r2SCAN predicts that the Sc-Rh-Pt compound Sc$_2$RhPt (Fm-3m) has a Bader volume averaged over Sc sites of 10.1 Å3, a Bader volume averaged over Rh sites of 22.6 Å3 and a Bader volume averaged over Pt sites of 25.8 Å3.

r2SCAN+U+rVV10 gives Br$_3$I$_4$TeTi$_3$ (P3m1) a Bader volume averaged over Ti sites of 11.3 Å3, a Bader volume averaged over Te sites of 41.9 Å3, a Bader volume averaged over I sites of 42.3 Å3 and a Bader volume averaged over Br sites of 36.3 Å3.

r2SCAN gives Rh5Zn4Si (P4/mmm) a Bader volume averaged over Rh sites of 16.0 Å3, a Bader volume averaged over Zn sites of 10.4 Å3 and a Bader volume averaged over Si sites of 9.4 Å3.

r2SCAN gives the Zr-Zn compound Zr$_3$Zn$_2$ (P4/mmm) a Bader volume averaged over Zr sites of 19.0 Å3 and a Bader volume averaged over Zn sites of 20.1 Å3.

r2SCAN+rVV10 predicts that GeS (Cmcm) has a Bader volume averaged over Ge sites of 17.1 Å3 and a Bader volume averaged over S sites of 23.0 Å3.

r2SCAN predicts that V4AlC2Sb (P-6m2) has a Bader volume averaged over V sites of 9.9 Å3, a Bader volume averaged over Al sites of 18.1 Å3, a Bader volume averaged over C sites of 11.2 Å3 and a Bader volume averaged over Sb sites of 21.9 Å3.

r2SCAN+rVV10 predicts that the barium yttrium manganese telluride Ba$_2$YMnTe$_5$ (Cmc2$_1$) has a Bader volume averaged over Ba sites of 28.1 Å3, a Bader volume averaged over Y sites of 16.6 Å3, a Bader volume averaged over Mn sites of 15.8 Å3 and a Bader volume averaged over Te sites of 45.3 Å3.

r2SCAN predicts that the tantalum niobium oxide TaNbO$_4$ (C2/m) has a Bader volume averaged over Ta sites of 10.0 Å3, a Bader volume averaged over Nb sites of 11.9 Å3 and a Bader volume averaged over O sites of 14.4 Å3.

r2SCAN gives the Sc-Cr-Rh-Ga compound ScCrRh$_4$Ga$_2$ (P4/mmm) a Bader volume averaged over Sc sites of 9.2 Å3, a Bader volume averaged over Cr sites of 9.9 Å3, a Bader volume averaged over Rh sites of 17.6 Å3 and a Bader volume averaged over Ga sites of 12.1 Å3.

r2SCAN+U predicts that NaVF3 (Pnma) has a Bader volume averaged over Na sites of 8.1 Å3, a Bader volume averaged over V sites of 10.3 Å3 and a Bader volume averaged over F sites of 14.1 Å3.

r2SCAN predicts that La2ScAlO (P4/mmm) has a Bader volume averaged over La sites of 25.2 Å3, a Bader volume averaged over Sc sites of 16.2 Å3, a Bader volume averaged over Al sites of 35.7 Å3 and a Bader volume averaged over O sites of 12.5 Å3.

r2SCAN+rVV10 gives Ba3Nb2S7 (I4/mmm) a Bader volume averaged over Ba sites of 26.4 Å3, a Bader volume averaged over Nb sites of 12.1 Å3 and a Bader volume averaged over S sites of 27.4 Å3.

r2SCAN+rVV10 gives δ-Sb$_2$Te a Bader volume averaged over Sb sites of 29.9 Å3 and a Bader volume averaged over Te sites of 35.6 Å3.

r2SCAN+U gives FeMoO4 (P2/c) a Bader volume averaged over Fe sites of 9.3 Å3, a Bader volume averaged over Mo sites of 8.7 Å3 and a Bader volume averaged over O sites of 12.2 Å3.

r2SCAN+rVV10 gives Y2Ag3GeTe6 (C2/m) a Bader volume averaged over Ag sites of 21.0 Å3, a Bader volume averaged over Y sites of 16.3 Å3, a Bader volume averaged over Ge sites of 20.1 Å3 and a Bader volume averaged over Te sites of 36.2 Å3.

r2SCAN+rVV10 predicts that C$_{18}$H$_{24}$O$_2$ (P-1) has a Bader volume averaged over C sites of 9.2 Å3, a Bader volume averaged over H sites of 6.6 Å3 and a Bader volume averaged over O sites of 13.9 Å3.